Calculated properties

r2SCAN with spin–orbit coupling predicts that PdMoV₂ (P4/mmm) has a magnetocrystalline anisotropy K of -0.18 MJ/m³ and an E_MCA of -0.032 meV per magnetic atom.